Formula	Space group	Case	Theory	Remark	Result
single P adatom on uncoated GaN(101̄0)	-	-	r2SCAN+rVV10	-	d_min(adatom–N) at the lowest-energy adsorption site 1.80 Å; vertical adatom height in the most favourable adsorption site, referenced to the clean surface's outermost atom 1.54 Å; Bader charge q in the most favorable site 0.31 e; magnitude of the adatom's Hirshfeld magnetic moment (spin only) at the lowest-energy site 0.76 μ_B
wurtzite zinc(II) oxide	-	Co replacing Zn, defect charge +1, spin moment 4 μB, concentration 1·10²⁰ cm⁻³, neglecting scattering by free electrons and holes	HSE06 (partly with r2SCAN force constants) + T-matrix and Boltzmann transport	the same calculation in r2SCAN missed its lab check on dopants that give free carriers; leaves out scattering by the defect's spin or reorientation; the change in the bonds probably reaches beyond the atoms calculated; the longest shear waves are probably too slow	average phonon-defect scattering rate at 0.5 THz due to the mass difference only 0.00011 ns⁻¹; average phonon-defect scattering rate at 1 THz due to the mass difference only 0.0016 ns⁻¹
hexagonal hafnium (Hf)	P6₃/mmc	C diffusing interstitially, approximately isotropic, value for the fastest direction, CH₄ and H₂ at 1 bar each, hypothetical dilute solid solution with no compound phases	RPBE + harmonic transition-state theory on rescaled r2SCAN geometries and vibrations	the same calculation in r2SCAN missed its lab check on diffusivities; beyond the dilute limit, so only a formal value	common logarithm of the permeability coefficient in atoms per metre per second at 100 °C 2.4; common logarithm of the permeability coefficient in atoms per metre per second at 400 °C 14.0; common logarithm of the permeability coefficient in atoms per metre per second at 800 °C 19.6
gaseous WCl4(OiPr)2	-	name: tetrachlorodiisopropoxotungsten	ωB97X-D3(BJ)	-	shortest W–Cl bond length (central atom to ligand) 2.293 Å; longest centre–ligand distance r_max(W–Cl) 2.355 Å; centre-to-ligand W–O distance 1.814 Å; smallest Cl–W–Cl valence angle 90 deg; widest Cl–W–Cl angle 180 deg; minimum bond angle θ(Cl–W–O) 85 deg